Computed values

When the band of the umbrella of GeH3 bonded to Ge (2 modes per cell) at the reacting site after the step Ge2H6(g) → GeH3* + GeH3* (at neighbouring atoms of two dimers in one row (bare Ge and bare Ge)) on Si (001) (2×1 phase, H-capped elsewhere) (2.4 nm² per periodic cell) is calculated with r2SCAN+rVV10 (remark: the product may have lower forms), the lowest harmonic normal-mode frequency within the band is 758 cm⁻¹ and the position of the band's highest-lying mode in the harmonic approximation is 778 cm⁻¹. We ran r2SCAN+rVV10 on the band of the antisymmetric N-H stretch of weakly hydrogen-bonded NH2 bonded to Al (6 modes per cell) on NH$_{2}$/H-terminated AlN(10$\bar{1}$0) (one NH$_{2}$ on each surface Al, one H on each surface N) (0.9 nm² per periodic cell) and found that its lowest harmonic normal-mode frequency within the band is 3553 cm⁻¹ and its position of the band's highest-lying mode in the harmonic approximation is 3557 cm⁻¹.